Compound & Space group & Theory & Result \\
\hline
Mg8TiHg6Zn & Pmm2 & r²SCAN & bulk modulus B 58 GPa \\
Sr7Mg4Cd13As16 & P-3m1 & r2SCAN+rVV10 & enthalpy of formation -0.8 eV per atom \\
Hf3Zr3Mo4N6S8Br3F3 & P3 & r²SCAN & mass per unit volume 5.64 g/cm³; cohesive energy E_c 5.69 eV per atom \\
Pd13Be11Ga2 & P4/mmm & r²SCAN & E_hull (compound itself excluded from the hull) 20 meV per atom; DOS at E_F 0.35 per eV per atom \\